Computed values

compound; symmetry; system; method; result
RhPtPd2Ga2; -; (110) film, about 7 Å thick (on the ordered crystal's own axes), with Al for the outermost Ga; HSE06; density of states within about 0.2 eV of the Fermi energy 0.374 states/eV per atom
tetragonal HfTi2V2N5; I4/mmm; (110)-oriented surface, 4.2 Å thick layer; LDA; density of states within about 0.2 eV of the Fermi energy 0.716 states/eV per atom
IrB3; P-6m2; -; PBEsol; "density of states within about 0.2 eV of the Fermi energy 0.393 states/eV per atom; Fermi-surface average of vF 5.906 10⁵ m/s"
Cu3Si2; R-3m; -; HSE06; density of states within about 0.2 eV of the Fermi energy 0.221 states/eV per atom